DFT results

Crystal  System  Functional  Mean molecule–substrate bond count [per molecule]  Mean molecule–substrate oxygen–gallium bond distance [Å]
pristine GaN(10-10)  ordered monolayer of the sulfonic acid C6H6O3S (R-SO3H → RSO3* + H*, R = phenyl, H* on a surface anion), 2-molecule cell, 2.43 molecules/nm²  rev-vdW-DF2  2  2.01